First-principles data

- Cd4ZnSe5 [I-4m2]: PET-OMat-S+D3(BJ) (machine-learned potential) formation energy -0.56 eV per atom
- Y2ZrN2 [R-3m]: r2SCAN+D3(BJ) lowest optical phonon at the zone centre (negative if imaginary) 107.8 cm⁻¹